Computed values

Within GFN1-xTB (tight binding), alpha-Ti (No. 194) (+1.8% shear strain between [0001] and [11-20]) is found to have a strain-induced change in total energy of 0.855 meV per atom and a shear stress component of 0.838 GPa.
Within optB88-vdW, CoPtCu (No. 129) is found to have a density of states N(E) averaged over approximately EF ± 0.2 eV of 0.792 states/eV per atom, a spin polarisation near the Fermi level of -48.24 % and a largest on-site spin moment of 1.754 μ_B.
Within r2SCAN+D3(BJ)-ATM, Mg2SiO4 (No. 164) (+3% biaxial strain in the (0001) plane, other dimensions held) is found to have a lowest zone-center optical phonon frequency (negative if imaginary) of 161.2 cm^-1, an average ε∞ of 2.696, a directionally averaged long-wavelength refractive index of 1.642 and a birefringence n∥ − n⊥ relative to the optic axis of 0.017. Measurements on unstrained Mg2SiO4 (forsterite) find a refractive index of 1.67 (at 589 nm, single value for birefringent crystal). Measurements on unstrained Mg2SiO4 (forsterite, Pnma) find a size of the birefringence of 0.035 (at 589 nm).
Within WC, HfGa2 (P6/mmm) is found to have a density of states N(E) averaged over approximately EF ± 0.2 eV of 0.164 states/eV per atom and a ⟨vF⟩ of 4.874 10⁵ m/s.